## AgInMnTe3 (P1), +3% biaxial strain in the (100) plane
WC results
net magnetic moment: 0.0 μB/atom

## Ba2GaAl (R3m), +4.5% biaxial strain in the (0001) plane, other dimensions held
PBEsol results
calculated band gap: 0.0 eV

## Ga2S8Zn5 (I-4m2)
r2SCAN results
remark: without LO-TO splitting
highest zone-center phonon frequency: 371 cm-1

## RuCo2Ni2 (C2/m)
HSEsol results
calculated band gap: 0.0 eV